First-principles data

Within r2SCAN, Ge1 N4 Si2 in #11 is found to have a ΔHf of -0.9 eV/atom.

Within r2SCAN, Al1 Bi2 Ir3 in #189 is found to have a ΔHf of 0.1 eV/atom.

Within PBEsol, V3Cr3GeSi in Ia-3 is found to have a ΔHf of -0.4 eV/atom.

Within r²SCAN+rVV10, Ge1 Na1 S1 in #164 is found to have a ΔHf of -0.7 eV/atom.

Within r2SCAN, Ga4 N4 O1 Zn1 in #160 is found to have a ΔHf of -0.8 eV/atom.

Within r2SCAN, Ac3 Be4 Nd1 O10 in #1 is found to have a ΔHf of -3.3 eV/atom.

HfZr2TiN4 in P4/mmm was studied in r2SCAN, where its ΔHf equals -1.9 eV/atom.

As4 Cd1 Si2 Zn1 in #82 was studied in r2SCAN, where its ΔHf equals -0.2 eV/atom.

Nb4 Ni28 Ta5 in #12 was studied in r2SCAN, where its ΔHf equals -0.3 eV/atom.

Within HSE06, Be1 Ga2 O6 Sn1 in #62 is found to have a ΔHf of -2.0 eV/atom.

Within r2SCAN, BO in Immm is found to have a ΔHf of -1.9 eV/atom.

Within HSE06, Ba1 Cu2 O4 in #128 is found to have a ΔHf of -1.2 eV/atom.

Mo4 Re1 Si3 in #140 was studied in r2SCAN, where its ΔHf equals -0.4 eV/atom.

ScPd2Ge in Fm-3m was studied in r2SCAN, where its ΔHf equals -0.8 eV/atom.

Al1 As1 Hg1 Te1 in #25 was studied in r²SCANh, where its ΔHf equals -0.4 eV/atom.

Within r²SCAN+rVV10, Bi1 Mg3 N1 in #194 is found to have a ΔHf of -0.5 eV/atom.

Fe1 Ru3 Si4 in #166 was studied in r2SCAN, where its ΔHf equals -0.5 eV/atom.

Mg2 N5 Ti1 V1 W1 in #186 was studied in r2SCAN, where its ΔHf equals -1.3 eV/atom.

Fe1 Mg1 O6 Sr1 Y1 in #7 was studied in r²SCAN+U, where its ΔHf equals -2.7 eV/atom.

Ir1 Si1 Tc6 in #174 was studied in r2SCAN, where its ΔHf equals -0.2 eV/atom.

Cs3AgZnGaSb3 in P-62c was studied in HSE06+D3, where its ΔHf equals -0.4 eV/atom.

Within r2SCAN, O2 Pd1 Zn1 in #131 is found to have a ΔHf of -1.1 eV/atom.

Within r2SCAN, In1 S1 in #225 is found to have a ΔHf of -0.5 eV/atom. As measured, In1 S1 (Pnnm) has a formation enthalpy of -140.6 kJ/mol (298 K).

Within r2SCAN, C4 Hg1 K1 in #191 is found to have a ΔHf of -0.1 eV/atom.